| formula | symmetry | case | functional | remark | conduction-band effective mass [m_0] |
|---|---|---|---|---|---|
| Y4S3O4 | Amm2 | at 4.5 GPa | DFT-r2SCAN | - | 0.37 |
| C22H2F10O2Se3 | P-1 | - | rVV10 | doubtful | 7.74 |
| S | Cmcm | external pressure of 3 GPa | DFT-r2SCAN | - | 0.25 |
| ordered In0.8Ga0.2As | I-4 | - | DFT-r2SCAN | doubtful: the gap is so narrow that the bands may be inverted | 0.01 |
| ZnCd2SSe2 | Cmc2_1 | uniaxial strain ε = -2.4% along [100] | mBJ | - | 0.20 |
| layered perovskite Ta2SrK2O7 | - | - | DFT-PBEsol | - | 0.42 |
| PbRaCl6 | R-3 | - | DFT-r2SCAN | doubtful | 1.19 |
| SrPbZr3O8 | Cm | - | r2SCAN+rVV10 | doubtful | 1.77 |
| CdPb5SeTe5 | P3m1 | (0001) in-plane biaxial strain of -0.8% | DFT-PBEsol | - | 0.16 |
| Al5B2P5As2 | Imm2 | - | BLYP | - | 0.43 |
| CdRbCl2Br | P4/mmm | under uniaxial strain of +2% in the [001] direction, other dimensions fixed | DFT-HSE06 | - | 0.24 |
| CrNaSe2 | P-3m1 | - | DFT (LDA) | doubtful | 0.36 |